With HSE, we obtain for the N–vacancy complex (NC–VSi) in 4H-carborundum (4H polytype, charge -2, spin 1/2, on the hexagonal site of C and the quasi-cubic site of Si, about C1 symmetry, nucleus: C with 3 Si at 1.78 Å, 3.38 Å from the atom with the most spin) a principal ¹³C hyperfine value (smallest in size) of 9.91 MHz, a principal ¹³C hyperfine value (middle in size) of 10.0 MHz, a principal ¹³C hyperfine value (largest in size) of 26.9 MHz and a core-polarization part of the isotropic ¹³C hyperfine coupling of -6.05 MHz.